{"formula": "LiZnN", "sg": "P4/nmm", "xc": "AM05", "remark": "doubtful: it includes the strain energy of another functional's geometry", "energy relative to the ordered F-43m structure [meV atom⁻¹]": 81.58}